First-principles data

| Compound | Space group | System | Functional | Remark | Surface energy [J/m²] | measured |
|---|---|---|---|---|---|---|
| SiO2 | I-4 | (110) surface, 12.5 Å film | DFT (PBE) | - | 1.6 | SiO2 (phase not stated): mean surface energy 0.287 J/m² |
| BaGe<sub>3</sub> | P6<sub>3</sub>/mmc | (10-11) face, film thickness 3.8 Å | DFT (PBE) | doubtful: it includes the strain energy of another functional's geometry | 0.5 | - |
| baddeleyite-type HfO<sub>2</sub> | - | (010) face, film thickness 7.8 Å | MACE-MPA-0 (machine-learned potential) | - | 2.4 | - |
| gamma-FeLiO<sub>2</sub> | - | (001) face, film thickness 4.2 Å | DFT (PBE) | not the ground state | 0.5 | - |
| hexagonal InN | - | (10-10) face, film thickness 12.3 Å | r2SCAN meta-GGA | - | 1.4 | - |
| MgO | Fm-3m | (001) face, film thickness 8.3 Å | SevenNet-l3i5+D3(BJ) (machine-learned potential) | - | 1.3 | surface energy 1.2 J/m² (rock-salt, (001) face) |
| Zn2SeTe | P3m1 | (11-20) surface, 4.1 Å film | DFT-LDA | - | 0.3 | - |
| AgSe<sub>2</sub>Sn | R-3m | (11-20) face, film thickness 6.1 Å | DFT (PBE) | - | 0.3 | - |
| zircon-type O<sub>4</sub>PSc | - | (110) face, film thickness 7.0 Å | DFT (PBE) | doubtful: it includes the strain energy of another functional's geometry | 0.7 | - |
| SbTe | P-3m1 | (10-10) face, film thickness 8.7 Å | DFT (PBEsol) | - | 0.5 | - |
| PdAu | R-3m | (11-20) surface, 7.2 Å film | DFT (PBE) | - | 1.3 | - |
| wurtzite CdSe | P6<sub>3</sub>mc | (10-10) face, film thickness 3.7 Å | SevenNet-l3i5 (machine-learned potential) | - | 0.2 | - |
| alpha-Si<sub>2</sub>Sr | - | (001) face, film thickness 9.8 Å | revPBE | doubtful: it includes the strain energy of another functional's geometry | 0.7 | - |
| Au<sub>2</sub>LaSi<sub>2</sub> | I4/mmm | (100) face, film thickness 4.4 Å | DFT (PBE) | - | 1.0 | - |
| t-O<sub>2</sub>Zr | - | (100) face, film thickness 8.9 Å | rigid-ion Morse (force field) | doubtful: this method may have relaxed the cell to another structure than the given one | 2.5 | O2Zr (tetragonal, P42/nmc): mean surface energy 0.9 J/m² (nanostructure, surface enthalpy, nanocrystalline samples, area from XRD crystallite size, oxide melt solution calorimetry) |
| D03 AlFe<sub>3</sub> | - | (110) face, film thickness 4.0 Å | MEAM (force field) | - | 2.1 | - |
| MoTe<sub>8</sub>Zr | P422 | (100) face, film thickness 19.4 Å | DFT (PBE) | doubtful: it includes the strain energy of another functional's geometry | 0.1 | - |
| CoMoNiSi<sub>6</sub> | I4mm | (100) face, film thickness 7.3 Å | MACE-MPA-0 (machine-learned potential) | - | 1.4 | - |
| SrCaTi2O6 | I-42m | (100) surface, 10.9 Å film | r2SCAN meta-GGA | doubtful: it includes the strain energy of another functional's geometry | 1.1 | - |
| θ-Al<sub>2</sub>O<sub>3</sub> | - | (001) face, film thickness 16.4 Å | MACE-MPA-0+D3(BJ) (machine-learned potential) | - | 1.8 | Al2O3 (phase not stated): mean surface energy 0.905 J/m² (face) |
| Pd<sub>5</sub>Ti<sub>3</sub> | P4/mmm | (110) face, film thickness 11.7 Å | DFT (PBE) | - | 1.5 | - |
| CuNi | C2/m | (110) face, film thickness 7.2 Å | DFT (PBE) | - | 2.0 | - |
| β-MoB2 | R-3m | (11-20) surface, 6.0 Å film | MACE-MPA-0 (machine-learned potential) | - | 2.9 | - |
| antifluorite GeMg<sub>2</sub> | - | (311) face, film thickness 17.3 Å | DFT (PBEsol) | - | 1.2 | - |
| GaAlNP | P3m1 | (11-20) surface, 3.5 Å film | DFT-LDA | - | 0.6 | - |
| Al<sub>2</sub>Ga<sub>2</sub>GeO<sub>8</sub> | C2/m | (001) face, film thickness 7.6 Å | MS2 | doubtful: it includes the strain energy of another functional's geometry | 1.3 | - |
| Ge<sub>2</sub>NiTi | Pmn2<sub>1</sub> | (100) face, film thickness 9.8 Å | PET-OMat-S (machine-learned potential) | - | 1.1 | - |
| PtSbY | F-43m | (110) face, film thickness 9.2 Å | r2SCAN+rVV10 | - | 1.4 | - |
| Pb<sub>5</sub>S<sub>3</sub>SeTe | R3m | (11-20) face, film thickness 8.6 Å | r2SCAN meta-GGA | doubtful: it includes the strain energy of another functional's geometry | 0.3 | - |
| α-P<sub>2</sub>W | - | (100) face, film thickness 11.2 Å | DFT (PBE) | - | 1.5 | - |
| PtNiSi2 | Pmc21 | (010) surface, 11.6 Å film | DFT (PBEsol) | - | 2.3 | - |
| Nb<sub>2</sub>SnV | Ama2 | (010) face, film thickness 3.7 Å | PET-OMat-S (machine-learned potential) | - | 1.9 | - |